4H-SiC (space group P63mc), B on C's site next to interstitial O, 4H polytype, charge 0, spin 1/2, on the hexagonal site of C, about Cs symmetry, nucleus: C with 4 Si at 1.86 to 1.90 Å, 3.0 Å from the atom with the most spin, mean of 2 alike by HSE06 (remark: this charge is never the stable one) => principal ¹³C hyperfine coupling constant of smallest magnitude 14.6 MHz, A(¹³C) principal value (second largest in magnitude) 14.8 MHz, ¹³C hyperfine tensor eigenvalue with the largest absolute value 24.6 MHz, core contribution to A$_{iso}$(¹³C) -3.20 MHz